Computed values

baddeleyite-type hafnium oxide, Ti–S complex (Ti_Hf–S_O), charge -1, spin 1/2, on the O site with 3 Hf at a mean 2.08 Å, about C1 symmetry, nucleus: Ti with 5 O at 1.91 to 2.20 Å and 1 S at 2.31 Å, part of the defect and with the most spin | r2SCAN on HSE06 geometries | Voronoi atomic spin population ρ: 0.862 electrons
germanium, Cr in an interstitial position (Crᵢ), at the measured lattice, charge +1, spin 5/2, about Td symmetry, nucleus: Ge with 4 Ge at 2.45 Å, 4.71 Å from the atom with the most spin, mean of 12 alike | r2SCAN on HSE06 geometries | Voronoi atomic spin population ρ: 0.007 electrons
hafnon (hafnium silicate), Si–F complex (Si_Hf–F_O), charge 0, spin 1/2, about C1 symmetry, nucleus: Hf with 8 O at 2.05 to 2.30 Å, 3.17 Å from the atom with the most spin | DD-PBE0 on HSE06 geometries | Voronoi atomic spin population ρ: 0.000 electrons
zinc-blende InP (F-43m), interstitial H, charge 0, spin 1/2, about C3v symmetry, nucleus: In with 4 P at 2.55 to 2.56 Å, 4.23 Å from the atom with the most spin, mean of 3 alike | r2SCAN on HSE06 geometries (remark: this charge is never the stable one) | Voronoi atomic spin population ρ: 0.017 electrons